crystal; case; method; remark; result
gas-phase reaction AlH(N(CH3)2)2 → AlH(N(CH3)2) + N(CH3)2; -; rev-vdW-DF2//PBE0-D3(BJ); not checked against measurements; ΔH_rxn at 298 K 357.5 kJ mol⁻¹
gas-phase reaction SiCl(CH3)3 + Si(NH2)4 → Si(CH3)3(NHSi(NH2)3) + HCl; "second reactant: a molecular model of an amino group; surface modeled: silicon nitride"; CCSD(T)//ωB97X-D3(BJ); not checked against measurements; heat of reaction ΔH at 298 K 38.0 kJ mol⁻¹
the gas-phase reaction Ir(MeCp)(cod) → Ir(cyclo[CH2CH2CHCHCH2CHCHCH])(MeCp) + H; cod: 1,5-cyclooctadiene; ωB97M-V//PBE0-D3(BJ); not checked against measurements; ΔH_rxn at 298 K 384.5 kJ mol⁻¹
gas-phase reaction InH2(NH2) → InH + NH3; -; ωB97M(2)//PBE0-D3(BJ); not checked against measurements; heat of reaction at 298 K (ΔH, negative if exothermic) 24.8 kJ mol⁻¹
the gas-phase reaction Al(N(CH3)2)2(EtCp) → Al(cyclo[C(CH2CH2)CHCHCHCH])(N(CH3)2) + HN(CH3)2; -; r²SCAN+rVV10//PBE0-D3(BJ); not checked against measurements; ΔH_rxn at 298 K 141.9 kJ mol⁻¹
gas-phase conversion of Rh(CH2CHCH2)(CO)2 to RhI(CO)2 via protonolysis by HI with release of CH3CHCH2; -; PBE0-D3(BJ)//ωB97X-D3(BJ); the same calculation in ωB97M-V missed its lab check on transition metals' reaction enthalpies; heat of reaction ΔH at 298 K -3.0 kJ mol⁻¹
exchange reaction Co(CH2CHCH2)(CO)3(g) + BH3(g) → CoH(CO)3(g) + BH2CH2CHCH2(g); -; PW6B95-D3(BJ)//ωB97X-D3(BJ); not checked against measurements; heat of reaction ΔH at 298 K 38.1 kJ mol⁻¹
gas-phase reaction AlH(CH3)F → Al(CH3)F + H; -; optB88-vdW//PBE0-D3(BJ); not checked against measurements; ΔH_rxn at 298 K 342.9 kJ mol⁻¹